We ran r²SCAN+rVV10 on a neutral Al-on-Ni antisite (Al_Ni) in intermetallic Co₂NiAgAl₄ [Cmmm] (pure-element reservoirs, 32-atom supercell) and found that its formation energy is 1.86 eV.
When a neutral Kr interstitial in Zr4GeSi [P4/mcc] (24-atom cell, from the pure elements) is calculated with HSE06 (remark: doubtful: it includes the strain energy of another functional's geometry), the formation energy is 9.18 eV.
We ran PBEsol on a neutral interstitial H atom (Hᵢ) in beta-PtO₂ [Pnnm] (in the oxygen-rich limit, using a cell of 24 atoms) and found that its formation energy is -0.27 eV.
We ran r²SCAN+D3(BJ)-ATM on a neutral Sc-on-Ag antisite in Sc4Pt2PdAg [R-3m] (32-atom cell, from the pure elements) and found that its formation energy is 1.23 eV.
When a neutral native B interstitial (Bᵢ) in beta-B₃Si (in the boron-rich limit, using a cell of 32 atoms) is calculated with AM05 (remark: doubtful: it includes the strain energy of another functional's geometry), the formation energy is 3.48 eV.
We ran PBEsol on a neutral Ga-on-Al antisite (Ga_Al) (site 2 of 4) in ordered Ga₀.₃₇₅Al₀.₆₂₅As [Pmm2] (pure-element reservoirs, 64-atom supercell) and found that its formation energy is 0.26 eV.
We ran SevenNet-0 (machine-learned potential) on a neutral interstitial H atom (Hᵢ) in magnesium bismuth oxide (MgBiO₃) [R-3] (pure-element reservoirs, 70-atom supercell) and found that its formation energy is -1.53 eV.
We ran rVV10 on a neutral I vacancy in HPbOI [C2/m] (32-atom cell, from the pure elements) and found that its formation energy is 3.11 eV.
When a neutral At-site vacancy (V_At) in AgAt [F-43m] (in the astatine-rich limit, using a cell of 32 atoms) is calculated with rev-vdW-DF2 (remark: doubtful: it includes the strain energy of another functional's geometry), the formation energy is 1.54 eV.
When a neutral Au-site vacancy (V_Au) in intermetallic LaAuGa₅ [P4/mmm] (pure-element reservoirs, 28-atom supercell) is calculated with PBEsol, the formation energy is 1.48 eV.
When a neutral Y-site vacancy (V_Y) in barium yttrium antimonide (Ba₃YSb₃) [C2/c] (pure-element reservoirs, 28-atom supercell) is calculated with SCAN+rVV10 (remark: doubtful: it includes the strain energy of another functional's geometry), the formation energy is 4.41 eV.
We ran PBEsol on a neutral Si-on-Ni antisite (Si_Ni) (site 2 of 3) in lanthanum nickel silver silicide (La₂Ni₄AgSi₃) [P-4m2] (pure-element reservoirs, 30-atom supercell) and found that its formation energy is 0.30 eV.
We ran vdW-DF2 on a neutral interstitial Ar atom (Arᵢ) in strontium germanide (SrGe₂) [Pnma] (in the germanium-rich limit, using a cell of 24 atoms) (remark: doubtful: it includes the strain energy of another functional's geometry) and found that its formation energy is 4.39 eV.
When a neutral As-on-Mn antisite (site 1 of 2) in LiMnAsO5 [P-1] (32-atom cell, from the pure elements) is calculated with WC (remark: doubtful: it includes the strain energy of another functional's geometry), the formation energy is 2.91 eV.
When a neutral Sc-site vacancy (V_Sc) (4-fold site) in scandium copper sulfide (Sc₅CuS₈) [F-43m] (pure-element reservoirs, 28-atom supercell) is calculated with LDA (remark: doubtful: it includes the strain energy of another functional's geometry), the formation energy is 7.19 eV.
We ran HSE06 on a neutral Au-site vacancy (V_Au) (site 2 of 4) in intermetallic Au₇Ag₃ [P-1] (in the silver-rich limit, using a cell of 30 atoms) (remark: doubtful: it includes the strain energy of another functional's geometry) and found that its formation energy is 0.73 eV.
When a neutral Te vacancy (8-fold site) in PuTe2 [P4/nmm] (24-atom cell, Te-rich) is calculated with HSE06 (remark: doubtful: it includes the strain energy of another functional's geometry), the formation energy is 0.26 eV.
When a neutral Zn-on-Sc antisite (Zn_Sc) in intermetallic LaScZn₄ [F-43m] (pure-element reservoirs, 24-atom supercell) is calculated with PBEsol, the formation energy is 0.74 eV.
We ran r²SCAN+rVV10 on a neutral Se-site vacancy (V_Se) (next to 3 Ba, 1 Pb and 2 Sr) in barium strontium lead selenide (Ba₂SrPbSe₄) [P2/m] (pure-element reservoirs, 32-atom supercell) and found that its formation energy is 4.55 eV.
We ran optB86b-vdW on a neutral In interstitial in In2GaTe3 [P-3m1] (24-atom cell, from the pure elements) (remark: doubtful: it includes the strain energy of another functional's geometry) and found that its formation energy is 1.33 eV.
When a neutral Sb-on-In antisite (Sb_In) (site 2 of 4) in ordered InP₀.₅Sb₀.₅ [P1] (pure-element reservoirs, 32-atom supercell) is calculated with LDA (remark: doubtful: it includes the strain energy of another functional's geometry), the formation energy is 1.39 eV.
When a neutral Sb vacancy in CuSbS2 [P-1] (32-atom cell, from the pure elements) is calculated with r2SCAN, the formation energy is 1.36 eV.
We ran PET-OMat-S (machine-learned potential) on a neutral Nb-site vacancy (V_Nb) (14-fold site) in intermetallic Nb₃Ru₄Ga [R-3m] (pure-element reservoirs, 32-atom supercell) and found that its formation energy is 1.17 eV.
We ran PBEsol on a neutral Cr-site vacancy (v_Cr) (next to 8 Cr) in intermetallic V₃Cr₅ [Im-3m] (in the chromium-rich limit, using a cell of 32 atoms) and found that its formation energy is 4.18 eV.